First-principles data

Calculations on a S–vacancy defect pair (SC–VSi) in 4H-SiC (4H polytype, charge -1, C1 but nearly Cs symmetry, atom: the defect's S, with 3 Si as neighbours) with RPBE at r2SCAN's lattice yield a highest single-atom vibrational wavenumber with all other atoms frozen of 387 cm^-1.

Calculations on an ordered monolayer of the thiol C6HF5S (R-SH → RS* + ½ H2, R = pentafluorophenyl) on bare Cu(100) surface with rev-vdW-DF2 (remark: not checked against measurements; without the metal adatoms that real thiolates bind; a small difference, which magnifies errors) yield an energy change per molecule added on taking the packing density from 2.63 to 3.16 per nm² (negative if energy is released) of -2.0 eV and an energy change per molecule added on taking the packing density from 3.16 to 3.94 per nm² (negative if energy is released) of -2.2 eV.